Computed values

- reaction AlCpCl* → AlCl* + (Cp)* on Al/Ru-terminated RuAl(110): harmonic transition-state theory on r2SCAN+rVV10//rev-vdW-DF2 (remark: the same calculation in rev-vdW-DF2 missed its lab check on barriers; the slab's lower magnetic state isn't used) log10 of the backward rate constant in site⁻¹ s⁻¹ at 300 °C and unit coverages 7.5
- conversion of adsorbed N₂O to adsorbed NO plus adsorbed nitrogen on Ru(0001) covered beforehand by 2.9 TMM per nm², 1.02 nm² cell, tmm: trimethylenemethane: harmonic transition-state theory on RPBE//rev-vdW-DF2 log10 of the backward rate constant in site⁻¹ s⁻¹ at 300 °C and unit coverages -6.6, log10 of the reactive sticking probability at 300 °C, assuming no blocking by the layer -9.9
- the reaction Ir(EtCp)(chd)* + H* → Ir(chd)* + EtCpH* on Ir(100), EtCpH: 1-ethylcyclopentadiene, chd: 1,3-cyclohexadiene: harmonic transition-state theory on rev-vdW-DF2 (remark: this method missed its lab check on barriers; only an estimate, as no saddle converged) log10 of the backward rate constant in site⁻¹ s⁻¹ at 300 °C and unit coverages -17.1
- reaction Mo(CH2CHCH2)Cp(CO)2* → MoCp(CO)2* + CH2CHCH2* on Mo(321): harmonic transition-state theory on r2SCAN+rVV10//rev-vdW-DF2 (remark: the same calculation in rev-vdW-DF2 missed its lab check on barriers; DFT didn't follow the whole path) log10 of the backward rate constant in site⁻¹ s⁻¹ at 300 °C and unit coverages -3.4
- reaction Rh(EtCp)(chd)* → Rh(cyclo[CH2CHCHCHCHCH])(EtCp)* + H* on Rh(100), chd: 1,3-cyclohexadiene: harmonic transition-state theory on rev-vdW-DF2 (remark: this method missed its lab check on barriers; an adsorbate's ring lies on the surface, and has nearly left its metal; a lower path, on which other bonds change too, may exist) log10 of the backward rate constant in site⁻¹ s⁻¹ at 300 °C and unit coverages -26.5
- step Si₃H₈* → SiH₃SiH₂* + SiH₃* on the (131) surface of C54-TiSi₂ (a < b < c) with Si/Ti termination: harmonic transition-state theory on r2SCAN+rVV10//rev-vdW-DF2 (remark: the same calculation in rev-vdW-DF2 missed its lab check on barriers; an adsorbate has partly split; it probably has a faster way to split; only an estimate, as no saddle converged) log10 of the backward rate constant in site⁻¹ s⁻¹ at 300 °C and unit coverages -1.6